harmonic transition-state theory on RPBE//rev-vdW-DF2 gives scission of surface-bound MoO(CH<sub>3</sub>)Cl<sub>3</sub> into surface-bound MoOCl<sub>3</sub> and CH<sub>3</sub> on Mo(110) (remark: a lower path, on which other bonds change too, may exist; a reactant or product has no intact minimum) a log10(k<sub>rev</sub>/s⁻¹) at 300 °C, per site at unit coverages of 1.1.
LAK on r²SCAN geometries gives an O atom (of a hydroxyl; neighbours Ga at 1.89 Å (which has 4 O), Zn at 2.17 Å (5 O), In at 2.19 Å (5 O); H at 1.012 Å; 1.01 Å from the defect) at interstitial H (charge +1; as a hydroxyl; nearest metals Ga at 2.5 Å, In at 2.6 Å, In at 2.6 Å, Zn at 2.8 Å and In at 2.9 Å) in amorphous In-Ga-Zn oxide (In:Ga:Zn = 2:1:1) (remark: such values missed their lab check; a learned potential made the glass) a ¹⁷O NMR quadrupolar coupling parameter C_Q of -4.73 MHz and an electric field gradient asymmetry parameter of 0.76.
DFT-r2SCAN predicts that an In atom (bonded to 5 O; to 4 O without the defect; 2.63 Å from the defect) at interstitial H (charge -1; as H on metal; nearest metals Zn at 1.8 Å, In at 1.8 Å, In at 2.6 Å, In at 3.2 Å and Ga at 3.3 Å) in amorphous InGaZnO4 (remark: not checked against measurements; a learned potential made the glass; usually not the lowest form at this charge; includes a lasting rearrangement of the glass; without the cell's charged background, about 0.2 eV higher per unit of positive charge; with the core hole its sign may differ) has an In 1s binding energy shift without final-state effects, relative to the In average in the defect-free film of -0.02 eV and an initial-state ΔBE(In 1s) vs. the same atom without the defect of 0.05 eV.
r²SCAN+rVV10 predicts that the 180° domain wall on (10-10) in wurtzite Al0.667Zn0.167Ti0.167N (the zigzag inversion boundary IDB*, one random arrangement of 216 sites) (remark: not checked against measurements) has a domain wall energy of 206 mJ/m² and a mean areal energy barrier for flat-wall motion over one step of 382 mJ/m².
r²SCAN+rVV10 predicts that the reaction SiH2Cl2(g) → SiHCl2* + H* (dissociative adsorption; SiHCl2 goes to the Ge atom and H to the Si atom) at the two atoms of one dimer (bare Si and bare Ge) on Si(001)-(2×1):H surface, apart from the reacting sites (2.36 nm² surface cell) (remark: not checked against measurements) has an energy of adsorption before reaction, with negative values for bound states of -0.39 eV and a product energy referenced to the separated reactants of -2.23 eV.
DFT-r2SCAN predicts that the recoil ejection of Hf from the surface of rearranged form of bare monoclinic HfO2(001) (primary knock-on atom Hf, 0.92 Å deeper than the outermost atom, 5 Hf–O bonds to the slab, directed along the normal toward vacuum, 1.06 nm² cell, 0 K) (remark: not checked against measurements) has an unrelaxed binding energy of Hf (cost of removal as a neutral atom, all atoms fixed) of 23.26 eV.
HSE06-D3(BJ) on r²SCAN+rVV10 geometries gives a 5-layer stack of BN in Ab Bc Cb Bc Ab stacking (atomic planes listed from the bottom, A/B/C for anions and a/b/c for cations) (remark: not checked against measurements) an electrostatic potential of the top vacuum region relative to the bottom one of 0.0 mV and an out-of-plane polarization P_2D (positive upward) of 0.000 pC/m.
DFT-HSE06 gives Zn on Si's site in α-quartz SiO2 in P3221 (in its lowest form at each charge) (remark: not checked against measurements) a trap level E<sub>t</sub> − E<sub>v</sub> (2−/−) of 3.20 eV, a pressure coefficient of the (-1/-2) charge transition level with respect to the valence band edge of 1 meV/GPa and a pressure dependence of the (-1/-2) level depth below E<sub>C</sub>, d(E<sub>C</sub> − E<sub>T</sub>)/dP of 104 meV/GPa.
harmonic transition-state theory on RPBE//rev-vdW-DF2 gives the reaction Ir(acac)(CO)2* → Ir(acac)(CO)* + CO* on Ir(211) (acac: acetylacetonate) a log10 of the forward rate constant in s⁻¹ at 200 °C of 12.9, a log10 of the forward rate constant in s⁻¹ at 300 °C of 12.9, a log10 of the forward rate constant in s⁻¹ at 400 °C of 12.9, a log10(k<sub>rev</sub>/s⁻¹) at 300 °C, per site at unit coverages of 6.4 and a reactive sticking coefficient at 300 °C (log10) of 0.0.
DFT-r2SCAN predicts that tetragonal (P42/nmc) ZrO2 with Mn on 9.38% of the cation sites and compensating vacancies on 4.69% of the O sites (stress-free, one quasi-random Zr29Mn3O61 cell) (remark: the same calculation in r2SCAN+rVV10 missed its lab check; an electronic state is unsure) has a ⟨ε^S⟩, static relative permittivity of 42.5, a lowest principal static κ at fixed strain of 23.3, a middle eigenvalue of the static dielectric tensor at fixed strain of 46.0 and a highest principal static relative permittivity at constant strain of 58.0.
DFT-PBEsol predicts that Zn substituting for Co at the Σ11 (113)[1-10] symmetric tilt grain boundary in fluorite CoSi<sub>2</sub> (segregant areal density 1.07 nm^-2) (remark: not checked against measurements) has an energy of segregation from the same kind of site in bulk CoSi<sub>2</sub> to the most stable site (negative if bound) of -0.37 eV.
DFT (LDA) predicts that wurtzite Ga<sub>0.75</sub>Sc<sub>0.25</sub>N containing 2.08 at.% yttrium relative to total cations (unstressed, one Ga<sub>35</sub>Sc<sub>12</sub>YN<sub>48</sub> SQS, uniform polarity inversion across the flat-layer hexagonal state) has a switched charge density along c divided by two (P<sub>s</sub>) of 122.1 μC cm⁻².
harmonic transition-state theory on rev-vdW-DF2 gives the splitting of surface-bound MoH into adsorbed molybdenum and hydrogen atoms on Si-terminated Mo<sub>5</sub>Si<sub>3</sub>(110) (remark: this method missed its lab check on barriers; the saddle has no imaginary mode on a rigid slab; DFT didn't follow the whole path) a log10 of the forward rate constant in s⁻¹ at 200 °C of 12.2, a log10 of the forward rate constant in s⁻¹ at 300 °C of 12.4 and a log10 of the forward rate constant in s⁻¹ at 400 °C of 12.5.
transition-state theory on r²SCAN+rVV10 with PBEsol's prefactor gives an isolated Cu adatom on Ru(0001) whose top layer contains Bi at a fraction of 1/4 (remark: not checked against measurements; the slab's magnetism may be an artefact; the clean slab's structure differs between functionals; the added element's arrangement is assumed) a Γ<sub>hop</sub> per path in the easiest direction at 25 °C of 37 s⁻¹, a Γ<sub>hop</sub> per path in the easiest direction at 100 °C of 6200 s⁻¹, a Γ<sub>hop</sub> per path in the easiest direction at 250 °C of 2.1e+06 s⁻¹ and a Γ<sub>hop</sub> per path in the easiest direction at 400 °C of 5.4e+07 s⁻¹.
DFT-r2SCAN gives S-doped Σ3 (112)[1-10] symmetric tilt grain boundary of fcc Rh (solute on the roomiest Rh site, 0.71 nm² of boundary per solute atom) (remark: this method missed its lab check) an energy change on moving the solute from a substitutional site in bulk Rh to the segregation site of -0.64 eV.
HSE06-D3(BJ)//r²SCAN+rVV10 predicts that the etch step (*Si)2SiF2 + H2O(g) → (*Si)SiF2(OH) + *SiH (H2O breaking the Si-Si back bond; once the site has reacted with 1 F2) on Si(100)-(2×1), with one F on each dimer atom (1.18 nm² cell) (remark: its k-points omit Γ, so the gap may be too wide) has a calculated HOMO–LUMO gap of the thin slab before the step, including surface states of 1.91 eV, a HOMO level of the slab before the etch step (E<sub>vac</sub> = 0) of -7.11 eV, an E<sub>LUMO</sub> (slab, before reaction, vs. vacuum) of -5.20 eV, a calculated electronic gap of the thin slab model at the TS geometry, counting surface states of 1.42 eV and a calculated energy gap E<sub>g</sub> of the thin slab with its surface states after reaction, before product desorption of 2.03 eV.
DFT-r2SCAN gives AlN (wurtzite), Sc content 16.7% of all cation sites, adjacent basal planes filled in turn by Sc (zero stress, Al<sub>40</sub>Sc<sub>8</sub>N<sub>48</sub> supercell, lowest-energy unconstrained polarization switching path found for 48 formula units) (remark: not checked against measurements) an activation barrier for ferroelectric switching of 74.8 meV per formula unit.
DFT-HSE06 predicts that PdBi<sub>2</sub> in I4/mmm, no. 139 (r²SCAN geometry) (remark: without dispersion, so weakly bound layers or chains may lie too far apart; the lattice has imaginary phonons at 295 K in one or more functionals) has a resistivity–mean free path product for transport along a, constant-λ approximation of 11.4 ×10⁻¹⁶ Ω m², a ρ₀λ product along c (constant mean free path approximation) of 14.7 ×10⁻¹⁶ Ω m² and a ρλ product (constant mean free path, from the direction-averaged conductivity) of 12.4 ×10⁻¹⁶ Ω m².
PBE0-D3(BJ)//ωB97X-D3(BJ) predicts that the gas-phase dissociative electron attachment e⁻ + GaBrI → GaBr + I⁻ (remark: not checked against measurements) has a thermodynamic threshold (T = 0 K) of -1.88 eV.
scalar-relativistic LDA predicts that the Kr + Kr system (two neutral atoms in free space) (for the lowest-energy unrestricted determinant found) (remark: unlike r2SCAN's) has a N<sub>α</sub> − N<sub>β</sub> at R = 1.2 Å of 0.00.
r²SCAN-D4//ωB97X-D3(BJ) gives gaseous CCl (name: chloromethylidyne radical) (remark: this method's mean absolute error is over its lab check's limit) an adiabatic electron affinity of 1.36 eV.
scalar-relativistic ωB97M-V predicts that the In + In system (two neutral atoms in free space) (ΔE = E<sub>pair</sub> − ΣE_atom, lowest electronic state identified) (remark: not checked against measurements) has an energy relative to the separated atoms at R = 2.4 Å of -0.323 eV and an energy relative to the separated atoms at R = 2.6 Å of -0.753 eV.
RPBE gives the Si surface vacancy on Si/Ti-terminated C49-TiSi<sub>2</sub>(001) (unreconstructed surface) (remark: not checked against measurements; this ideal face wouldn't be stable in equilibrium) an effective formation energy E<sub>f</sub>,eff at T = 300 °C, referenced to the stoichiometric bulk of 0.83 eV.
r²SCAN on r²SCAN+rVV10 geometries gives an F atom (in C4F6; bonded to C; F-C 1.35 Å; one of 2 alike) of reacted octafluorocyclobutane (split into C4F6 (on Ti) and 2 × F (on Ti)) on clean TiN(100) slab (surface coverage 0.86 nm⁻²) (remark: other products may be lower; a charge-transfer final state, so the main line may lie higher) a Bader atomic charge q(F) in the core-hole final state, hole charge counted of -0.01 e and a Bader electron gain ΔN of the adsorbate in response to core ionization (overestimates the transferred charge) of 0.74.
LC-ωPBE-D3(BJ)/SMD//B3LYP-D4 predicts that the aqueous oxidation of the Si-P bond of SiH2(OH)-PH2 (a cluster model of phosphorus-doped silicon) by HO2⁻ (3 extra explicit H2O, [etchant] = 1 M, multistep oxidation pathway) (remark: this method missed its lab check) has a Gibbs energy of activation at 25 °C taken as the largest increase from the reactants or any preceding minimum of 74.4 kJ/mol and a log10 of the Eyring rate constant per bond (s⁻¹) at 25 °C and 1 M etchant of -0.2.
r²SCAN+rVV10 gives the F/NH-terminated β-Si<sub>3</sub>N<sub>4</sub>(0001) surface (6.0 F and 6.0 NH per nm²) after replacement of 2.7 N atoms per nm² with 3 F each (1.50 nm² surface cell) (remark: a rebuilt layer, which a real surface needn't reach; this coverage is unstable against its neighbours, or a lower structure was missed) a mean net atomic charge (Bader) before modification, surface Si that gains 1 added F neighbours of 3.23 e, a Q<sub>Bader</sub> (mean, after modification) of surface Si bonded to 1 added F of 3.27 e, a mean Si–N back-bond length before modification, for back bonds that stay intact, surface Si bonded to 1 of the added F of 1.731 Å and a post-modification average Si–N back-bond distance (unbroken bonds) at surface Si sites with 1 added F of 1.739 Å.
PBEsol + transition-state theory with r²SCAN vibrations predicts that Ru2Si in Pnma (0.2 at.% excess Si) (remark: the same calculation in r2SCAN missed its lab check on diffusion in compounds; a lower path may exist) has a diffusion activation energy Q of Ru along [010] for net transport, not tracer diffusion, at 300 °C of 2.72 eV, a log10 of the mass-transport (non-tracer) diffusion coefficient of Ru along the b axis in cm²/s at 100 °C of -39.3, a log10 of the mass-transport (non-tracer) diffusion coefficient of Ru along the b axis in cm²/s at 300 °C of -27.2 and a log10 of the mass-transport (non-tracer) diffusion coefficient of Ru along the b axis in cm²/s at 400 °C of -23.5.
vdW-DF2 predicts that SiH<sub>2</sub>Cl<sub>2</sub>/β-Mo<sub>2</sub>N(001) (clean surface) (coverage 0.69 per nm², reacted: split into SiH (on Mo), H (on Mo) and 2 × Cl (on Mo), 1 Si-H and 2 Si-Cl bonds opened) (remark: the same calculation in r2SCAN+rVV10 missed its lab check; the surface is metastable, as it has a lower form; other products may be lower) has an adsorption energy with surface reaction, referenced to the gas-phase molecule (exothermic negative) of -3.14 eV.
collision-limit rate theory on CCSD(T)//ωB97X-D3(BJ) gives the protonolysis reaction ScBr<sub>3</sub>(g) + HCl(g) → ScBr<sub>2</sub>Cl(g) + HBr(g) (remark: the same calculation in ωB97M-V missed its lab check on rates; no saddle was found, and the real rate may be far lower) a log10 k<sub>∞</sub> at 100 °C (upper limit, k<sub>∞</sub> in cm³ molecule⁻¹ s⁻¹) of -9.7, a log10 k<sub>∞</sub> at 200 °C (upper limit, k<sub>∞</sub> in cm³ molecule⁻¹ s⁻¹) of -9.6, a log10 k<sub>∞</sub> at 300 °C (upper limit, k<sub>∞</sub> in cm³ molecule⁻¹ s⁻¹) of -9.5 and a log10 k<sub>∞</sub> at 400 °C (upper limit, k<sub>∞</sub> in cm³ molecule⁻¹ s⁻¹) of -9.5.
r²SCAN+rVV10 predicts that a Wulff-shaped particle of cubic (Fm-3m) ZrO2 (bare, from bulk and surface energies alone) (remark: this method missed its lab check; rests on films that keep their phase only while their symmetry is held) has an equivalent sphere diameter below which it is more stable than the monoclinic (P21/c) phase (at that phase's density) of 2.2 nm.
HSE06-D3(BJ)//r²SCAN+rVV10 predicts that the ligand transfer F* + AlCl(CH3)2 → Cl* + AlF(CH3)2, which hands Cl to a top Ga atom (originally bonded to 5 F) on five-coordinate site of GaF<sub>3</sub>(01-12) (2.01 nm² surface cell) (remark: not checked against measurements; the ligand ends on another atom) has a reaction energy ΔE = E(separated products) − E(separated reactants) of -0.46 eV.
r²SCAN+rVV10 + transition-state theory with a kT/h prefactor predicts that an O vacancy near the interface of SiO2 on Si0.5Ge0.5(001) strained to Si (0.9 Å into the Si0.5Ge0.5 from interface 1, total charge 0, reaction: Si-Si + H2 → Si-H + H-Si) (remark: one path at one site in one model; not checked against measurements) has a log10 of the ZPE-corrected reverse rate constant in s⁻¹ at 125 °C of -11.8 and a log10 of the ZPE-corrected reverse rate constant in s⁻¹ at 400 °C of -1.5.